{"compound": "BaMgAg", "space_group": "Pnma", "system": "(0 0 1) slab, 4.5 Å thin film", "method": "r²SCAN", "mean NN distance [angstrom]": 2.922, "distance between the top and bottom atomic planes of the slab [angstrom]": 3.481, "shortest interatomic distance d_min [angstrom]": 2.773}